Relaxed structures from a DFT study of the reaction O-AlMeCl* + H2O2 → O-AlCl(OOH)* + CH4 (co-reactant's ligand exchange; following O-H* + AlMe2Cl → O-AlMeCl* + CH4; the grafted Al is bonded to one O and one OH of the surface) on α-cristobalite SiO2(101) with 4.9 single silanols per nm²

They can include metastable forms, forms that only their symmetry keeps from distorting, and reference structures, such as a clean host or a free molecule. Many lattices were held, and may come from another functional. Learned potentials proposed many of the starting structures, and made any amorphous part.

A slab (1 Al, 1 C, 1 Cl, 20 H, 66 O and 32 Si atoms), relaxed in r2SCAN+rVV10 with the first 40 atoms held:
121
Lattice="12.8567 0 0 -2.0524 12.6918 0 0 0 25" pbc="T T F"
H 7.08 2.814 6
H 3.353 5.987 6
H -0.375 9.16 6
H 8.755 12.333 6
H 1.73 0.184 6.474
H 10.859 3.357 6.474
H 7.132 6.53 6.474
H 3.405 9.703 6.474
O 5.86 1.102 7.332
O 2.133 4.275 7.332
O 11.262 7.448 7.332
O 7.535 10.621 7.332
Si 6.589 2.542 7.355
Si 2.862 5.715 7.355
Si -0.866 8.888 7.355
Si 8.264 12.061 7.355
Si 2.254 0.295 7.843
O 9.267 0.518 7.774
Si 11.383 3.467 7.843
O 5.539 3.691 7.774
Si 7.656 6.64 7.843
O 1.812 6.864 7.774
Si 3.929 9.813 7.843
O 10.941 10.037 7.774
O 0 2.816 7.898
O 9.129 5.989 7.898
O 5.402 9.162 7.898
O 1.675 12.335 7.898
Si 5.232 0.017 8.345
O 2.383 1.84 8.29
Si 1.505 3.19 8.345
O 11.512 5.013 8.29
Si 10.634 6.363 8.345
O 7.785 8.186 8.29
Si 6.907 9.536 8.345
O 4.058 11.358 8.29
O 7.806 2.577 8.414
O 4.078 5.75 8.414
O 0.351 8.923 8.414
O 9.481 12.096 8.414
Si 9.108 1.721 8.849
O 10.41 2.677 8.866
Si 5.38 4.894 8.853
O 6.682 5.849 8.864
Si 1.65 8.065 8.857
O 2.954 9.021 8.865
Si 10.774 11.237 8.85
O -0.773 12.186 8.868
O 5.242 0.626 9.844
O 1.537 3.816 9.83
O 10.672 7.013 9.818
O 6.934 10.185 9.822
O 10.506 10.662 10.334
O 8.927 1.149 10.35
O 5.203 4.334 10.359
O 1.465 7.488 10.355
O 9.238 5.31 11.202
O 5.486 8.495 11.21
Si 4.59 0.388 11.303
O 0.138 2.113 11.261
Si 0.889 3.549 11.28
Si 10.006 6.736 11.255
Si 6.281 9.905 11.262
O 1.751 11.67 11.308
O -0.152 4.74 11.611
O 8.965 7.92 11.599
O 5.256 11.101 11.634
O 3.607 1.616 11.659
Si 9.44 1.356 11.874
Si 5.695 4.543 11.89
Si 1.935 7.687 11.896
O -0.343 10.146 11.938
Si 11.051 10.809 11.85
O 10.903 0.729 12.103
O 7.168 3.929 12.125
O 3.417 7.089 12.13
O 9.547 2.916 12.272
O 5.806 6.107 12.287
O 2.035 9.244 12.304
O -1.65 12.361 12.276
O 5.78 0.405 12.415
Si 12.457 1.066 12.386
O 2.05 3.597 12.405
Si 8.717 4.297 12.363
O 11.166 6.752 12.382
Si 4.959 7.478 12.367
O 7.438 9.92 12.389
Si 1.148 10.6 12.381
Si -0.378 5.877 12.745
Si 5.074 12.268 12.729
O 8.384 0.572 12.822
Si 3.381 2.762 12.788
O 4.655 3.757 12.842
O 0.899 6.865 12.833
Si 8.748 9.04 12.751
O 10.029 10.023 12.834
O 8.946 5.011 13.812
O 5.178 8.217 13.811
O 1.178 11.24 13.835
O -0.199 1.738 13.855
O 3.061 2.117 14.239
H 9.85 4.959 14.159
O -0.749 5.167 14.164
H 6.078 8.157 14.167
O 8.383 8.316 14.163
O 4.847 11.58 14.217
H 0.638 1.559 14.306
H 8.717 7.42 14.301
H 4.948 10.618 14.273
H -0.337 4.317 14.359
H 3.68 1.481 14.615
H 3.709 12.201 15.081
Al 1.461 11.18 15.524
O 2.834 12.546 15.476
H 2.826 9.024 15.648
C 2.163 9.57 16.329
H 1.364 8.879 16.614
Cl 0.099 12.389 16.664
O 5.267 0.258 16.828
H 4.371 0.444 17.18
H 2.73 9.788 17.24

A slab (1 Al, 1 C, 1 Cl, 20 H, 66 O and 32 Si atoms), relaxed in r2SCAN+rVV10 with the first 40 atoms held:
121
Lattice="12.8567 0 0 -2.0524 12.6918 0 0 0 25" pbc="T T F"
H 7.08 2.814 6
H 3.353 5.987 6
H -0.375 9.16 6
H 8.755 12.333 6
H 1.73 0.184 6.474
H 10.859 3.357 6.474
H 7.132 6.53 6.474
H 3.405 9.703 6.474
O 5.86 1.102 7.332
O 2.133 4.275 7.332
O 11.262 7.448 7.332
O 7.535 10.621 7.332
Si 6.589 2.542 7.355
Si 2.862 5.715 7.355
Si -0.866 8.888 7.355
Si 8.264 12.061 7.355
Si 2.254 0.295 7.843
O 9.267 0.518 7.774
Si 11.383 3.467 7.843
O 5.539 3.691 7.774
Si 7.656 6.64 7.843
O 1.812 6.864 7.774
Si 3.929 9.813 7.843
O 10.941 10.037 7.774
O 0 2.816 7.898
O 9.129 5.989 7.898
O 5.402 9.162 7.898
O 1.675 12.335 7.898
Si 5.232 0.017 8.345
O 2.383 1.84 8.29
Si 1.505 3.19 8.345
O 11.512 5.013 8.29
Si 10.634 6.363 8.345
O 7.785 8.186 8.29
Si 6.907 9.536 8.345
O 4.058 11.358 8.29
O 7.806 2.577 8.414
O 4.078 5.75 8.414
O 0.351 8.923 8.414
O 9.481 12.096 8.414
Si 9.109 1.721 8.849
Si 5.379 4.891 8.849
Si 10.774 11.238 8.848
O 10.409 2.678 8.863
O 6.679 5.85 8.864
Si 1.65 8.065 8.854
O 2.953 9.02 8.866
O -0.772 12.186 8.868
O 5.244 0.644 9.832
O 1.556 3.822 9.829
O 10.685 7.019 9.814
O 6.894 10.173 9.832
O 8.941 1.143 10.346
O 5.201 4.289 10.336
O 10.51 10.668 10.335
O 1.465 7.481 10.35
O 0.174 2.091 11.227
O 9.238 5.324 11.182
Si 4.628 0.395 11.301
Si 0.913 3.531 11.275
Si 10.021 6.739 11.251
O 5.503 8.528 11.327
Si 6.295 9.941 11.313
O 1.827 11.651 11.305
O -0.137 4.712 11.618
O 8.994 7.928 11.606
O 3.594 1.584 11.666
O 5.3 11.143 11.722
Si 11.083 10.808 11.84
Si 9.467 1.367 11.863
Si 5.718 4.504 11.856
Si 1.956 7.653 11.884
O -0.301 10.155 11.889
O 10.931 0.727 12.084
O 7.193 3.888 12.08
O 3.432 7.039 12.103
O 9.607 2.936 12.225
O 5.835 6.073 12.208
Si 8.733 4.289 12.328
O 2.059 9.208 12.313
Si 1.191 10.576 12.341
O -1.618 12.358 12.282
O 5.817 0.47 12.394
Si 12.481 1.061 12.361
O 2.064 3.567 12.414
O 11.185 6.731 12.374
Si 4.972 7.425 12.392
O 7.505 9.955 12.385
Si -0.362 5.855 12.744
O 8.418 0.631 12.837
Si 3.404 2.739 12.79
O 4.682 3.73 12.827
O 0.918 6.843 12.832
Si 8.789 9.051 12.757
O 10.092 10.009 12.841
Si 5.093 12.327 12.806
O -0.172 1.76 13.823
O 8.935 4.994 13.788
O 1.201 11.196 13.814
O 5.118 7.987 13.912
H 9.832 4.942 14.149
H 0.71 1.674 14.211
O -0.721 5.154 14.172
H 6.016 8.199 14.204
O 8.427 8.331 14.171
O 3.103 2.11 14.258
H -0.363 4.271 14.327
H 8.718 7.418 14.288
O 4.855 11.697 14.281
H 3.798 1.609 14.715
H 4.303 12.261 14.853
H 3.362 10.302 15.151
Al 1.595 11.37 15.435
H 1.91 9.193 15.548
O 4.699 0.083 15.618
H 3.568 8.697 15.581
C 2.915 9.542 15.818
H 3 9.793 16.875
Cl 0.122 11.17 16.903
O 3.061 12.655 17.028
H 4.496 0.575 17.457

A slab (1 Al, 1 C, 1 Cl, 20 H, 66 O and 32 Si atoms), relaxed in r2SCAN+rVV10 with the first 40 atoms held:
121
Lattice="12.8567 0 0 -2.0524 12.6918 0 0 0 25" pbc="T T F"
H 7.08 2.814 6
H 3.353 5.987 6
H -0.375 9.16 6
H 8.755 12.333 6
H 1.73 0.184 6.474
H 10.859 3.357 6.474
H 7.132 6.53 6.474
H 3.405 9.703 6.474
O 5.86 1.102 7.332
O 2.133 4.275 7.332
O 11.262 7.448 7.332
O 7.535 10.621 7.332
Si 6.589 2.542 7.355
Si 2.862 5.715 7.355
Si -0.866 8.888 7.355
Si 8.264 12.061 7.355
Si 2.254 0.295 7.843
O 9.267 0.518 7.774
Si 11.383 3.467 7.843
O 5.539 3.691 7.774
Si 7.656 6.64 7.843
O 1.812 6.864 7.774
Si 3.929 9.813 7.843
O 10.941 10.037 7.774
O 0 2.816 7.898
O 9.129 5.989 7.898
O 5.402 9.162 7.898
O 1.675 12.335 7.898
Si 5.232 0.017 8.345
O 2.383 1.84 8.29
Si 1.505 3.19 8.345
O 11.512 5.013 8.29
Si 10.634 6.363 8.345
O 7.785 8.186 8.29
Si 6.907 9.536 8.345
O 4.058 11.358 8.29
O 7.806 2.577 8.414
O 4.078 5.75 8.414
O 0.351 8.923 8.414
O 9.481 12.096 8.414
Si 9.109 1.721 8.849
Si 5.38 4.892 8.85
Si 10.774 11.238 8.849
O 10.41 2.678 8.864
O 6.68 5.85 8.865
Si 1.65 8.064 8.854
O 2.953 9.021 8.868
O -0.772 12.185 8.869
O 5.244 0.642 9.834
O 1.555 3.819 9.831
O 10.685 7.015 9.817
O 6.897 10.168 9.835
O 8.939 1.15 10.349
O 5.202 4.294 10.34
O 10.505 10.669 10.335
O 1.462 7.481 10.351
O 0.168 2.089 11.228
O 9.235 5.319 11.186
Si 4.622 0.391 11.3
Si 0.909 3.529 11.276
Si 10.018 6.735 11.251
O 5.494 8.525 11.323
Si 6.291 9.935 11.312
O 1.816 11.649 11.302
O -0.141 4.709 11.618
O 8.99 7.924 11.602
O 3.59 1.582 11.664
O 5.298 11.142 11.714
Si 11.073 10.808 11.842
Si 9.459 1.369 11.868
Si 5.711 4.508 11.862
Si 1.948 7.654 11.887
O -0.311 10.154 11.892
O 10.922 0.729 12.092
O 7.186 3.894 12.096
O 3.423 7.041 12.112
O 9.597 2.935 12.242
O 5.825 6.075 12.223
Si 8.728 4.291 12.338
O 2.048 9.209 12.315
Si 1.181 10.577 12.341
O -1.629 12.356 12.286
O 5.808 0.46 12.397
Si 12.473 1.062 12.364
O 2.057 3.562 12.418
O 11.179 6.726 12.379
Si 4.963 7.43 12.397
O 7.494 9.942 12.391
Si -0.368 5.85 12.745
O 8.408 0.628 12.837
Si 3.4 2.736 12.789
O 4.675 3.729 12.828
O 0.91 6.842 12.834
Si 8.784 9.043 12.757
O 10.081 10.008 12.841
Si 5.087 12.319 12.805
O -0.177 1.763 13.825
O 8.936 5.005 13.793
O 1.193 11.201 13.812
O 5.11 8.002 13.913
H 9.838 4.961 14.143
H 0.707 1.68 14.207
O -0.721 5.142 14.171
H 6.008 8.218 14.202
O 8.436 8.312 14.169
O 3.103 2.102 14.257
H -0.387 4.245 14.302
H 8.698 7.386 14.255
O 4.854 11.677 14.274
H 3.799 1.593 14.703
H 4.294 12.226 14.853
H 3.32 10.221 15.035
Al 1.581 11.37 15.435
O 4.705 0.069 15.613
H 1.921 9.138 15.597
H 3.603 8.719 15.731
C 2.91 9.559 15.817
H 2.989 9.964 16.829
Cl 0.105 11.175 16.898
O 3.057 12.679 17.028
H 4.526 0.651 17.426

A slab (1 Al, 1 C, 1 Cl, 20 H, 66 O and 32 Si atoms), relaxed in r2SCAN+rVV10 with the first 40 atoms held:
121
Lattice="12.8567 0 0 -2.0524 12.6918 0 0 0 25" pbc="T T F"
H 7.08 2.814 6
H 3.353 5.987 6
H -0.375 9.16 6
H 8.755 12.333 6
H 1.73 0.184 6.474
H 10.859 3.357 6.474
H 7.132 6.53 6.474
H 3.405 9.703 6.474
O 5.86 1.102 7.332
O 2.133 4.275 7.332
O 11.262 7.448 7.332
O 7.535 10.621 7.332
Si 6.589 2.542 7.355
Si 2.862 5.715 7.355
Si -0.866 8.888 7.355
Si 8.264 12.061 7.355
Si 2.254 0.295 7.843
O 9.267 0.518 7.774
Si 11.383 3.467 7.843
O 5.539 3.691 7.774
Si 7.656 6.64 7.843
O 1.812 6.864 7.774
Si 3.929 9.813 7.843
O 10.941 10.037 7.774
O 0 2.816 7.898
O 9.129 5.989 7.898
O 5.402 9.162 7.898
O 1.675 12.335 7.898
Si 5.232 0.017 8.345
O 2.383 1.84 8.29
Si 1.505 3.19 8.345
O 11.512 5.013 8.29
Si 10.634 6.363 8.345
O 7.785 8.186 8.29
Si 6.907 9.536 8.345
O 4.058 11.358 8.29
O 7.806 2.577 8.414
O 4.078 5.75 8.414
O 0.351 8.923 8.414
O 9.481 12.096 8.414
Si 9.103 1.718 8.85
Si 10.774 11.239 8.846
O 10.41 2.671 8.866
Si 5.379 4.894 8.851
O 6.683 5.845 8.869
Si 1.648 8.068 8.861
O 2.959 9.013 8.865
O -0.772 12.189 8.869
O 5.316 0.655 9.823
O 1.554 3.786 9.849
O 10.656 6.99 9.832
O 6.935 10.149 9.838
O 8.888 1.131 10.336
O 10.51 10.678 10.332
O 5.174 4.325 10.353
O 1.432 7.543 10.376
O 1.909 11.516 11.116
Si 4.678 0.264 11.243
O 0.093 2.094 11.244
Si 0.898 3.494 11.289
O 9.293 5.268 11.262
Si 10.036 6.707 11.294
O 5.567 8.432 11.288
Si 6.338 9.86 11.307
O 3.581 1.412 11.603
O -0.092 4.698 11.67
O 8.998 7.877 11.68
O 5.301 11.038 11.69
Si 11.092 10.817 11.832
Si 9.412 1.294 11.859
Si 5.701 4.473 11.877
Si 1.941 7.693 11.912
O -0.284 10.189 11.862
O 10.879 0.634 12.014
O 7.179 3.865 12.045
O 3.423 7.072 12.039
Si 12.403 1.035 12.346
O 9.561 2.85 12.267
Si 1.21 10.624 12.297
O -1.639 12.367 12.299
O 5.793 0.33 12.407
O 2.08 3.427 12.418
Si 8.719 4.227 12.371
O 5.742 6.004 12.373
O 11.228 6.72 12.387
Si 4.957 7.419 12.404
O 2.028 9.229 12.421
O 7.516 9.881 12.408
Si 3.431 2.595 12.663
O 8.381 0.524 12.83
O 4.689 3.575 12.795
Si -0.33 5.851 12.789
Si 8.836 9.033 12.815
O 10.123 10.011 12.832
Si 5.082 12.185 12.811
O 0.949 6.832 12.858
O 1.22 11.524 13.611
O -0.265 1.778 13.79
O 8.812 4.872 13.854
O 5.175 8.031 13.89
O 3.236 1.774 14.139
H 4.949 8.953 14.07
O -0.653 5.136 14.215
H 9.686 5.087 14.202
O 4.864 11.463 14.238
H -0.478 4.188 14.268
O 8.72 8.419 14.302
H -0.77 8.843 14.339
H -0.013 1.224 14.542
H 7.969 7.847 14.489
H 2.687 2.253 14.779
H 4.269 11.923 14.863
Al 1.298 12.65 14.871
H 0.787 8.98 15.195
C -0.287 8.835 15.316
O 4.914 0.106 15.693
H -0.474 7.876 15.799
H -0.705 9.639 15.924
Cl 1.598 0.277 16.08
O 2.32 11.493 16.217
H 2.154 11.719 17.145

A slab (1 Al, 1 C, 1 Cl, 20 H, 66 O and 32 Si atoms), relaxed in r2SCAN+rVV10 with the first 40 atoms held:
121
Lattice="12.8567 0 0 -2.0524 12.6918 0 0 0 25" pbc="T T F"
H 7.08 2.814 6
H 3.353 5.987 6
H -0.375 9.16 6
H 8.755 12.333 6
H 1.73 0.184 6.474
H 10.859 3.357 6.474
H 7.132 6.53 6.474
H 3.405 9.703 6.474
O 5.86 1.102 7.332
O 2.133 4.275 7.332
O 11.262 7.448 7.332
O 7.535 10.621 7.332
Si 6.589 2.542 7.355
Si 2.862 5.715 7.355
Si -0.866 8.888 7.355
Si 8.264 12.061 7.355
Si 2.254 0.295 7.843
O 9.267 0.518 7.774
Si 11.383 3.467 7.843
O 5.539 3.691 7.774
Si 7.656 6.64 7.843
O 1.812 6.864 7.774
Si 3.929 9.813 7.843
O 10.941 10.037 7.774
O 0 2.816 7.898
O 9.129 5.989 7.898
O 5.402 9.162 7.898
O 1.675 12.335 7.898
Si 5.232 0.017 8.345
O 2.383 1.84 8.29
Si 1.505 3.19 8.345
O 11.512 5.013 8.29
Si 10.634 6.363 8.345
O 7.785 8.186 8.29
Si 6.907 9.536 8.345
O 4.058 11.358 8.29
O 7.806 2.577 8.414
O 4.078 5.75 8.414
O 0.351 8.923 8.414
O 9.481 12.096 8.414
Si 1.648 8.063 8.847
Si 9.107 1.72 8.855
O 10.408 2.676 8.866
Si 5.377 4.893 8.856
O 6.681 5.849 8.865
O 2.955 9.015 8.868
Si 10.787 11.238 8.855
O -0.775 12.201 8.863
O 5.236 0.684 9.815
O 1.525 3.843 9.815
O 10.637 7.011 9.825
O 6.918 10.175 9.824
O 1.418 7.449 10.32
O 8.934 1.148 10.364
O 5.184 4.332 10.36
O 10.644 10.652 10.355
O 0.065 2.181 11.229
O 1.777 11.687 11.226
Si 4.565 0.431 11.261
Si 0.853 3.598 11.254
O 9.217 5.334 11.252
Si 9.993 6.758 11.279
O 5.542 8.503 11.316
Si 6.293 9.932 11.284
O 3.552 1.624 11.641
O -0.171 4.803 11.583
O 5.248 11.124 11.616
O 8.966 7.953 11.653
Si 1.935 7.663 11.837
Si 9.427 1.359 11.895
Si 5.659 4.523 11.899
Si -1.709 10.879 11.886
O 3.406 7.014 12.015
O 7.137 3.913 12.117
O 10.892 0.749 12.172
O 2.102 9.225 12.177
O -0.243 10.281 12.171
O -1.627 12.453 12.232
O 9.503 2.916 12.296
O 5.777 6.082 12.317
O 5.774 0.474 12.352
Si 12.451 1.133 12.381
O 2.015 3.632 12.372
Si 8.674 4.303 12.388
O 11.165 6.792 12.39
Si 4.918 7.447 12.378
O 7.5 10.029 12.36
Si 1.326 10.634 12.394
Si -0.379 5.915 12.745
Si 5.018 12.297 12.697
O 8.397 0.515 12.844
Si 3.319 2.764 12.782
O 4.617 3.732 12.846
O 0.905 6.9 12.828
Si 8.801 9.132 12.752
O 10.083 10.101 12.826
O -0.163 1.809 13.839
O 8.861 5.003 13.846
O 5.066 8.192 13.816
O 1.747 11.253 13.797
H 0.743 1.762 14.185
O 2.904 2.13 14.206
H 9.758 4.996 14.209
O -0.729 5.195 14.16
O 8.479 8.512 14.226
O 4.665 11.579 14.154
H 7.668 11.741 14.158
H -0.333 4.335 14.342
H 8.44 7.552 14.313
H 4.507 7.946 14.559
H 5.445 11.065 14.589
H 3.526 1.6 14.741
H 7.109 9.627 14.896
Al 2.977 11.319 15.017
O 7.801 11.4 15.061
O 6.703 10.469 15.206
H 2.824 8.839 15.565
Cl 4.823 0.5 16.067
C 3.225 9.716 16.09
H 4.271 9.518 16.351
H 2.679 9.777 17.036

A slab (1 Al, 1 C, 1 Cl, 20 H, 66 O and 32 Si atoms), relaxed in r2SCAN+rVV10 with the first 40 atoms held:
121
Lattice="12.8567 0 0 -2.0524 12.6918 0 0 0 25" pbc="T T F"
H 7.08 2.814 6
H 3.353 5.987 6
H -0.375 9.16 6
H 8.755 12.333 6
H 1.73 0.184 6.474
H 10.859 3.357 6.474
H 7.132 6.53 6.474
H 3.405 9.703 6.474
O 5.86 1.102 7.332
O 2.133 4.275 7.332
O 11.262 7.448 7.332
O 7.535 10.621 7.332
Si 6.589 2.542 7.355
Si 2.862 5.715 7.355
Si -0.866 8.888 7.355
Si 8.264 12.061 7.355
Si 2.254 0.295 7.843
O 9.267 0.518 7.774
Si 11.383 3.467 7.843
O 5.539 3.691 7.774
Si 7.656 6.64 7.843
O 1.812 6.864 7.774
Si 3.929 9.813 7.843
O 10.941 10.037 7.774
O 0 2.816 7.898
O 9.129 5.989 7.898
O 5.402 9.162 7.898
O 1.675 12.335 7.898
Si 5.232 0.017 8.345
O 2.383 1.84 8.29
Si 1.505 3.19 8.345
O 11.512 5.013 8.29
Si 10.634 6.363 8.345
O 7.785 8.186 8.29
Si 6.907 9.536 8.345
O 4.058 11.358 8.29
O 7.806 2.577 8.414
O 4.078 5.75 8.414
O 0.351 8.923 8.414
O 9.481 12.096 8.414
Si 1.647 8.063 8.848
Si 9.107 1.721 8.854
O 10.409 2.676 8.866
Si 5.377 4.891 8.853
O 6.68 5.849 8.865
O 2.954 9.016 8.867
Si 10.786 11.238 8.856
O -0.775 12.201 8.863
O 5.229 0.683 9.816
O 1.53 3.849 9.812
O 10.65 7.016 9.821
O 6.912 10.155 9.837
O 5.188 4.307 10.348
O 1.414 7.459 10.325
O 8.93 1.16 10.366
O 10.641 10.658 10.358
O 0.074 2.185 11.222
Si 0.854 3.605 11.25
O 9.194 5.35 11.221
O 1.75 11.692 11.218
Si 4.55 0.432 11.257
Si 9.984 6.765 11.263
O 5.452 8.53 11.316
Si 6.27 9.922 11.297
O 3.544 1.633 11.639
O -0.176 4.806 11.574
O 8.967 7.969 11.622
O 5.266 11.154 11.625
Si 1.916 7.668 11.848
Si 9.422 1.388 11.895
Si 5.661 4.528 11.882
Si -1.732 10.889 11.893
O 3.378 7.014 12.046
O 7.136 3.916 12.126
O 10.886 0.775 12.163
O 5.785 6.095 12.243
O 2.081 9.231 12.198
O -0.267 10.289 12.193
O -1.643 12.462 12.242
O 9.519 2.95 12.284
O 5.751 0.466 12.353
Si 12.443 1.147 12.376
O 2.011 3.642 12.373
Si 8.672 4.324 12.371
O 11.14 6.78 12.392
Si 4.899 7.436 12.388
O 7.451 9.96 12.4
Si 1.304 10.644 12.394
Si -0.397 5.911 12.74
Si 5.026 12.332 12.693
O 8.365 0.593 12.849
Si 3.321 2.778 12.776
O 4.616 3.747 12.838
O 0.873 6.91 12.83
Si 8.787 9.116 12.751
O 10.047 10.12 12.827
O -0.165 1.833 13.833
O 8.876 5.044 13.822
O 1.738 11.28 13.789
O 5.126 8.008 13.882
O -0.745 5.175 14.149
H 0.75 1.801 14.16
O 2.911 2.145 14.205
H 9.781 5.031 14.169
H 8.531 7.455 14.232
O 8.575 8.421 14.218
O 4.669 11.632 14.169
H -0.367 4.3 14.302
H 4.43 8.394 14.422
H 3.534 1.615 14.735
H 5.483 11.338 14.701
Al 2.969 11.33 15.004
H 7.37 9.155 15.323
O 6.883 10.977 15.314
H 2.781 8.828 15.511
O 6.765 9.66 15.917
C 3.205 9.697 16.033
Cl 4.815 0.477 16.11
H 7.212 11.498 16.06
H 4.241 9.468 16.305
H 2.649 9.76 16.975

A slab (1 Al, 1 C, 1 Cl, 20 H, 66 O and 32 Si atoms), relaxed in r2SCAN+rVV10 with the first 40 atoms held:
121
Lattice="12.8567 0 0 -2.0524 12.6918 0 0 0 25" pbc="T T F"
H 7.08 2.814 6
H 3.353 5.987 6
H -0.375 9.16 6
H 8.755 12.333 6
H 1.73 0.184 6.474
H 10.859 3.357 6.474
H 7.132 6.53 6.474
H 3.405 9.703 6.474
O 5.86 1.102 7.332
O 2.133 4.275 7.332
O 11.262 7.448 7.332
O 7.535 10.621 7.332
Si 6.589 2.542 7.355
Si 2.862 5.715 7.355
Si -0.866 8.888 7.355
Si 8.264 12.061 7.355
Si 2.254 0.294 7.843
O 9.266 0.518 7.774
Si 11.383 3.467 7.843
O 5.539 3.691 7.774
Si 7.656 6.64 7.843
O 1.812 6.864 7.774
Si 3.929 9.813 7.843
O 10.942 10.037 7.774
O 0 2.816 7.898
O 9.129 5.989 7.898
O 5.402 9.162 7.898
O 1.675 12.335 7.898
Si 5.232 0.017 8.345
O 2.383 1.84 8.29
Si 1.505 3.19 8.345
O 11.512 5.013 8.29
Si 10.634 6.363 8.345
O 7.785 8.186 8.29
Si 6.907 9.536 8.345
O 4.058 11.358 8.29
O 7.806 2.577 8.414
O 4.078 5.75 8.414
O 0.351 8.923 8.414
O 9.48 12.096 8.414
Si 1.647 8.063 8.846
Si 9.107 1.72 8.857
O 10.409 2.676 8.866
Si 5.377 4.893 8.855
O 6.68 5.85 8.867
O 2.956 9.015 8.869
Si 10.785 11.238 8.857
O -0.775 12.2 8.864
O 5.237 0.674 9.822
O 1.528 3.848 9.813
O 10.646 7.015 9.822
O 6.92 10.17 9.827
O 1.413 7.451 10.32
O 8.931 1.156 10.366
O 5.184 4.33 10.358
O 10.635 10.655 10.358
O 0.076 2.178 11.224
O 9.201 5.348 11.235
O 1.752 11.69 11.225
Si 4.56 0.425 11.265
Si 0.854 3.599 11.251
Si 9.988 6.765 11.27
O 5.498 8.521 11.308
Si 6.283 9.935 11.284
O 3.556 1.63 11.638
O -0.174 4.8 11.579
O 8.97 7.966 11.637
O 5.261 11.147 11.612
Si 1.918 7.667 11.839
Si 9.416 1.376 11.9
Si 5.656 4.532 11.896
Si -1.729 10.882 11.892
O 3.386 7.013 12.029
O 7.133 3.927 12.128
O 10.884 0.771 12.163
O 2.084 9.229 12.181
O -0.264 10.279 12.18
O -1.643 12.455 12.241
O 9.508 2.939 12.288
O 5.769 6.095 12.301
O 5.75 0.448 12.375
Si 12.441 1.14 12.377
O 2.016 3.638 12.37
Si 8.673 4.319 12.379
O 11.151 6.783 12.392
Si 4.901 7.453 12.369
O 7.469 9.992 12.377
Si 1.304 10.637 12.394
Si -0.39 5.91 12.741
Si 5.027 12.307 12.705
O 8.357 0.579 12.844
Si 3.321 2.77 12.775
O 4.614 3.744 12.846
O 0.886 6.904 12.829
Si 8.786 9.128 12.754
O 10.064 10.104 12.835
O -0.158 1.825 13.833
O 8.872 5.031 13.833
O 5.053 8.182 13.82
O 1.724 11.256 13.799
H 0.76 1.795 14.151
O 2.906 2.137 14.203
H 9.774 5.015 14.185
O -0.736 5.183 14.156
O 8.477 8.459 14.214
O 4.665 11.555 14.151
H -0.357 4.309 14.314
H 8.492 7.494 14.261
H 4.474 7.929 14.545
H 5.4 10.977 14.566
H 3.53 1.603 14.73
H 6.947 9.434 14.836
Al 2.97 11.319 15
O 7.633 11.185 15.125
O 6.559 10.222 15.282
H 2.779 8.842 15.559
H 8.004 11.184 16.02
Cl 4.843 0.498 16.062
C 3.174 9.718 16.09
H 4.207 9.51 16.387
H 2.594 9.795 17.016

A slab (1 Al, 1 Cl, 16 H, 66 O and 32 Si atoms), relaxed in r2SCAN+rVV10 with the first 40 atoms held:
116
Lattice="12.8567 0 0 -2.0524 12.6918 0 0 0 25" pbc="T T F"
H 7.08 2.814 6
H 3.353 5.987 6
H -0.375 9.16 6
H 8.755 12.333 6
H 1.73 0.184 6.474
H 10.859 3.357 6.474
H 7.132 6.53 6.474
H 3.405 9.703 6.474
O 5.86 1.102 7.332
O 2.133 4.275 7.332
O 11.262 7.448 7.332
O 7.535 10.621 7.332
Si 6.589 2.542 7.355
Si 2.862 5.715 7.355
Si -0.866 8.888 7.355
Si 8.264 12.061 7.355
Si 2.254 0.294 7.843
O 9.266 0.518 7.774
Si 11.383 3.467 7.843
O 5.539 3.691 7.774
Si 7.656 6.64 7.843
O 1.812 6.864 7.774
Si 3.929 9.813 7.843
O 10.942 10.037 7.774
O 0 2.816 7.898
O 9.129 5.989 7.898
O 5.402 9.162 7.898
O 1.675 12.335 7.898
Si 5.232 0.017 8.345
O 2.383 1.84 8.29
Si 1.505 3.19 8.345
O 11.512 5.013 8.29
Si 10.634 6.363 8.345
O 7.785 8.186 8.29
Si 6.907 9.536 8.345
O 4.058 11.358 8.29
O 7.806 2.577 8.414
O 4.078 5.75 8.414
O 0.351 8.923 8.414
O 9.48 12.096 8.414
Si 9.108 1.721 8.849
Si 1.647 8.062 8.846
O 10.409 2.676 8.867
Si 5.377 4.893 8.855
O 6.68 5.849 8.866
O 2.953 9.018 8.869
Si 10.786 11.238 8.855
O -0.774 12.2 8.864
O 5.239 0.68 9.819
O 1.54 3.848 9.815
O 10.632 7.013 9.823
O 6.919 10.153 9.84
O 8.935 1.135 10.35
O 1.413 7.442 10.315
O 5.184 4.323 10.355
O 10.64 10.656 10.355
O 0.085 2.192 11.221
O 1.763 11.691 11.227
Si 4.558 0.431 11.256
Si 0.866 3.611 11.256
O 9.189 5.392 11.289
Si 9.987 6.802 11.286
O 5.475 8.516 11.325
Si 6.29 9.908 11.302
O 3.555 1.626 11.647
O -0.156 4.812 11.587
O 8.991 8.025 11.639
O 5.273 11.14 11.629
Si 1.937 7.647 11.83
Si 9.455 1.391 11.864
Si 5.679 4.528 11.887
Si -1.72 10.892 11.884
O 3.4 6.994 12.01
O 10.909 0.759 12.135
O 7.146 3.892 12.1
O 9.548 2.954 12.216
O 2.109 9.218 12.154
O -0.258 10.27 12.164
O -1.6 12.468 12.216
O 5.801 6.089 12.282
O 5.76 0.46 12.36
Si 12.463 1.14 12.363
O 2.024 3.629 12.385
Si 8.678 4.311 12.388
O 11.172 6.811 12.384
Si 4.907 7.43 12.402
O 7.45 9.972 12.423
Si 1.31 10.609 12.364
Si -0.382 5.928 12.745
Si 5.062 12.353 12.652
O 8.393 0.606 12.827
Si 3.339 2.777 12.78
O 4.636 3.739 12.842
O 0.902 6.911 12.831
Si 8.806 9.15 12.801
O 10.064 10.161 12.84
O -0.166 1.812 13.829
O 1.737 11.206 13.787
O 8.818 4.906 13.886
O 5.078 8.022 13.893
H 0.737 1.766 14.179
O 2.954 2.134 14.217
H 9.707 5.101 14.211
O -0.73 5.206 14.159
O 4.687 11.692 14.161
H -0.37 4.326 14.318
O 8.68 8.515 14.28
H 4.373 8.482 14.387
H 7.91 7.968 14.467
H 3.574 1.602 14.735
H 5.373 11.229 14.675
Al 3.004 11.281 14.924
O 3.45 9.664 15.499
O 4.706 10.032 16.191
Cl 4.729 0.143 16.321
H 4.462 9.872 17.113
